Simulation summary

[r²SCAN+rVV10] actinium bromide (10-11) grown on barium stannate (100): work of separation (WoS) = 0.832 J m⁻², shortest nearest-neighbour distance across the interface = 2.54 angstrom, interfacial dipole shift = 2.23 eV
[r²SCAN+rVV10] Pbca ZnAs(100) on I41/a SrZnF4(112): work of separation (WoS) = 0.703 J m⁻², shortest nearest-neighbour distance across the interface = 2.07 angstrom, interfacial dipole shift = 0.778 eV
[r²SCAN+rVV10] Im-3m Mo(100) on Fm-3m CsH(100), fit 3: shortest nearest-neighbour distance across the interface = 1.93 angstrom, interfacial dipole shift = 3.42 eV
[r²SCAN+rVV10] gold(110) grown on KLaTe2(0001), fit 3: shortest nearest-neighbour distance across the interface = 3.03 angstrom, interfacial dipole shift = 2.40 eV